Simulation summary

Q: What does r2SCAN with HSE06 band edges give for Si on V's site in brannerite-type MgV2O6 [C2/m]?
A: The emission FWHM at room temperature for electron capture in charge state 0 is 0.69 eV.

Task: estimate the r2SCAN with HSE06 band edges result for a Se-on-Zn antisite defect in ZnBe₃Se₄ [#215] (remark: further charges may be stable).
Answer: emission bandwidth at room temperature for hole capture by a center of charge -2 0.49 eV

Task: estimate the r2SCAN with HSE06 band edges result for a Cl substitutional on O in tetragonal barium tungsten oxide.
Answer: emission bandwidth at room temperature for hole capture by a center of charge 0 0.69 eV

Task: estimate the r2SCAN+rVV10 with HSE06 band edges result for an Yb substitutional on Ge in germanium disulphide [#137] (remark: further charges may be stable).
Answer: emission FWHM at room temperature for electron capture in charge state 0 0.25 eV

Q: What does r2SCAN with HSE06 band edges give for a vacant Li site in lithium antimony hexafluoride [#148] (remark: further charges may be stable)?
A: The emission FWHM at room temperature for electron capture in charge state 0 is 0.89 eV.

Task: estimate the r2SCAN with HSE06 band edges result for H at an interstitial site in Ba₂SrWO₆ [#148].
Answer: emission bandwidth at room temperature for hole capture by a center of charge 0 0.68 eV

Task: estimate the r2SCAN with HSE06 band edges result for a N substitutional on O in barium indium tantalate [#225].
Answer: emission FWHM at room temperature for electron capture in charge state 0 0.66 eV

Task: estimate the r2SCAN+rVV10 with HSE06 band edges result for a Mg substitutional on Li in NaLi₂CuBr₄ [#121].
Answer: emission bandwidth at room temperature for hole capture by a center of charge 0 0.73 eV

Task: estimate the r2SCAN with HSE06 band edges result for a Si substitutional on As in cristobalite-type boron arsenate (remark: further charges may be stable).
Answer: emission FWHM at room temperature for electron capture in charge state 0 0.92 eV

Q: What does r2SCAN+rVV10 with HSE06 band edges give for a N substitutional on S in Ga₂TeS₂ [#109] (remark: further charges may be stable)?
A: The emission FWHM at room temperature for electron capture in charge state 0 is 0.42 eV.

Task: estimate the r2SCAN+rVV10 with HSE06 band edges result for C on N's site in h-BN [P63/mmc] (remark: further charges may be stable).
Answer: emission FWHM at room temperature for electron capture in charge state 0 0.56 eV

Task: estimate the DD-RSH-CAM result for a Ti substitutional on In in IGZO [#160] (remark: further charges may be stable).
Answer: emission bandwidth at room temperature for hole capture by a center of charge 0 0.74 eV